DFT results

Q: What does the study of adsorption in BEEF-vdW (on RPBE's structures) give for the (100) surface of Ag3Ga2Te5 (Imm2) (slab: large)?
A: The Bayesian error estimate for the COOH adsorption energy (BEEF-vdW) is 0.23 eV, the Bayesian error estimate for the HCOO adsorption energy (BEEF-vdW) is 0.20 eV and the BEEF-vdW error estimate for the adsorption energy of COOH relative to that of HCOO is 0.13 eV.

Task: estimate the the study of adsorption in BEEF-vdW (on RPBE's structures) result for the (100) surface of Fe5Ga2Al (I4/mmm).
Answer: Bayesian error estimate for the COOH adsorption energy (BEEF-vdW) 0.21 eV, BEEF-vdW error estimate for the adsorption energy of COOH relative to that of HCOO 0.22 eV and Bayesian error estimate for the HCOO adsorption energy (BEEF-vdW) 0.28 eV